{"formula": "CrHf₄N₃", "sg": "P6₃/mmc", "case": "C_N (site 2 of 2), 16.7% C", "xc": "r2SCAN", "DOS within ~0.4 eV of E_F [states/eV per atom]": 0.334, "spin polarization P close to the Fermi level [%]": 27.91, "largest local magnetic moment (spin contribution) [μ_B]": 2.973}
{"formula": "BiLa₂O₂", "sg": "I4/mmm", "xc": "HSEsol", "DOS within ~0.4 eV of E_F [states/eV per atom]": 0.133}
{"formula": "Ba2CuGa3Ge4", "sg": "P-4m2", "case": "neutral Ge-on-Ga antisite (5-fold site), 30-atom cell", "xc": "HSE06", "DOS within ~0.4 eV of E_F [states/eV per atom]": 0.262}
{"formula": "Sn₃Pd₄ScBa₂", "sg": "P4̄m2", "case": "Pd_Sn⁰ (5-fold site), 30-atom cell", "xc": "r2SCAN", "DOS within ~0.4 eV of E_F [states/eV per atom]": 0.630}
{"formula": "Al₄Cu", "sg": "I4/mmm", "case": "Hᵢ⁰, 25-atom cell", "xc": "PBEsol", "remark": "doubtful: the k-mesh, or the interpolation on it, may be too coarse", "DOS within ~0.4 eV of E_F [states/eV per atom]": 0.315}
{"formula": "AuPdCa₂", "sg": "P4/mmm", "case": "Cd_Ca, 1 in 16", "xc": "r2SCAN", "DOS within ~0.4 eV of E_F [states/eV per atom]": 0.407}
{"formula": "Al₃Pt₄MgCa₂", "sg": "P4̄m2", "case": "Ag_Mg, 1 in 4", "xc": "HISS", "DOS within ~0.4 eV of E_F [states/eV per atom]": 0.292}
{"formula": "Ba2Pt3AgSn4", "sg": "P-4m2", "case": "neutral Pt vacancy (5-fold site), 30-atom cell", "xc": "HISS", "DOS within ~0.4 eV of E_F [states/eV per atom]": 0.411}
{"formula": "rock-salt ZrN", "sg": "Fm3̄m", "case": "Cr_Zr, 3.7% Cr", "xc": "PBEsol", "DOS within ~0.4 eV of E_F [states/eV per atom]": 0.332, "spin polarization P close to the Fermi level [%]": 3.59, "total spin moment m_s of the cell [μ_B]": 2.168, "largest local magnetic moment (spin contribution) [μ_B]": 2.118}
{"formula": "SnPd₄Ca₂Si₃", "sg": "P4̄m2", "case": "As_Sn, 1 in 4", "xc": "r2SCAN", "DOS within ~0.4 eV of E_F [states/eV per atom]": 0.450}
{"formula": "Cu₃AsS₄", "sg": "I4̄2m", "case": "Bi_As, 1 in 4", "xc": "rMS-RPBEl", "DOS within ~0.4 eV of E_F [states/eV per atom]": 0.342}
{"formula": "Zn₂Ni₃Ti", "sg": "P3̄m1", "xc": "MN15-L", "DOS within ~0.4 eV of E_F [states/eV per atom]": 0.638}
{"formula": "Ti₃ZrHf₄O₄", "sg": "Cm", "xc": "r2SCAN", "DOS within ~0.4 eV of E_F [states/eV per atom]": 0.307, "mixing enthalpy with respect to P2/m HfTiO and P2/m HfZrO [meV/atom]": 12.95}
{"formula": "GaZr₂Hf₂Si", "sg": "C2", "xc": "HSE06", "DOS within ~0.4 eV of E_F [states/eV per atom]": 0.574, "shear modulus (VRH average) [GPa]": 90.89, "Young's modulus E in the Hill approximation [GPa]": 220.8, "max. Γ phonon freq. (computed cell) [cm^-1]": 309.5, "mixing enthalpy with respect to I422 Zr₄GaSi and I422 Hf₄GaSi [meV/atom]": 1.218, "ν (Hill average)": 0.215}
{"formula": "Al₃NiFe₂", "sg": "P4/mmm", "case": "In_Al (next to 6 Al and 8 Fe), 1 in 12", "xc": "AM05", "DOS within ~0.4 eV of E_F [states/eV per atom]": 0.847, "spin polarization P close to the Fermi level [%]": -34.58, "total spin moment m_s of the cell [μ_B]": 3.325, "largest local magnetic moment (spin contribution) [μ_B]": 0.448}
{"formula": "Nb₇TaN₅", "sg": "Amm2", "case": "Va_Nb⁰ (site 3 of 4), 26-atom cell", "xc": "r2SCAN", "DOS within ~0.4 eV of E_F [states/eV per atom]": 0.461}
{"formula": "Pt2Ge", "sg": "P31m", "case": "Rh substituting for Ge (site 1 of 2), 1 in 9", "xc": "HSE06", "DOS within ~0.4 eV of E_F [states/eV per atom]": 0.350}
{"formula": "NiCr₄InSe₈", "sg": "F4̄3m", "case": "Va_Cr⁰, 28-atom cell", "xc": "r2SCAN", "DOS within ~0.4 eV of E_F [states/eV per atom]": 0.274, "spin polarization P close to the Fermi level [%]": 5.16, "total spin moment m_s of the cell [μ_B]": 23.84, "largest local magnetic moment (spin contribution) [μ_B]": 3.098}
{"formula": "Ga₃Pd₂RhMg₃", "sg": "P6̄2m", "case": "In_Mg, 1 in 9", "xc": "r2SCAN", "DOS within ~0.4 eV of E_F [states/eV per atom]": 0.379}
{"formula": "fluorite-type PtAl2", "sg": "Fm-3m", "case": "Ag substituting for Al, 1 in 16", "xc": "r2SCAN", "DOS within ~0.4 eV of E_F [states/eV per atom]": 0.375}
{"formula": "Hf3Cu4Si4", "sg": "C2/m", "case": "In substituting for Si (3-fold site), 1 in 12", "xc": "PBEsol", "DOS within ~0.4 eV of E_F [states/eV per atom]": 0.384}
{"formula": "Ni₃PdGeSi", "sg": "P3m1", "case": "Zn_Pd, 1 in 6", "xc": "r2SCAN", "DOS within ~0.4 eV of E_F [states/eV per atom]": 0.460}
{"formula": "NiCa₆As₂", "sg": "P6̄2m", "case": "Va_Ca⁰ (11-fold site), 27-atom cell", "xc": "PBEsol", "DOS within ~0.4 eV of E_F [states/eV per atom]": 0.566, "spin polarization P close to the Fermi level [%]": -1.14, "total spin moment m_s of the cell [μ_B]": 1.483, "largest local magnetic moment (spin contribution) [μ_B]": 0.056}
{"formula": "NiLaGe₃", "sg": "I4mm", "case": "Al_Ge (5-fold site), 1 in 15", "xc": "PBEsol", "DOS within ~0.4 eV of E_F [states/eV per atom]": 0.306}
{"formula": "Cu₂Nb", "sg": "P6₃/mmc", "xc": "PBEsol", "DOS within ~0.4 eV of E_F [states/eV per atom]": 1.084}
{"formula": "Al₂Pd₉Ti", "sg": "P4/mmm", "case": "Va_Ti⁰, 48-atom cell", "xc": "r2SCAN", "DOS within ~0.4 eV of E_F [states/eV per atom]": 0.588}
{"formula": "Ag₃Pt₅", "sg": "Cm", "xc": "r2SCAN", "DOS within ~0.4 eV of E_F [states/eV per atom]": 0.708}
{"formula": "SrAgAlGa5", "sg": "P4mm", "xc": "rMS-RPBEl", "DOS within ~0.4 eV of E_F [states/eV per atom]": 0.282}
{"formula": "PdV₄Ta₄", "sg": "Cm", "xc": "HSE06", "DOS within ~0.4 eV of E_F [states/eV per atom]": 0.672, "mixing enthalpy with respect to I4/mmm Ta₈Pd and I4/mmm V₈Pd [meV/atom]": 19.70}
{"formula": "PdPt₃Ca₂Ge₄", "sg": "P4̄m2", "case": "Va_Ca⁰, 30-atom cell", "xc": "r2SCAN", "DOS within ~0.4 eV of E_F [states/eV per atom]": 0.459}
{"formula": "Ti₅ZrC₆", "sg": "P4/mmm", "xc": "PBEsol", "DOS within ~0.4 eV of E_F [states/eV per atom]": 0.161}
{"formula": "SnRu₆Hf₅", "sg": "Immm", "case": "Sc_Hf (site 2 of 3), 20% Sc", "xc": "PBEsol", "DOS within ~0.4 eV of E_F [states/eV per atom]": 0.304}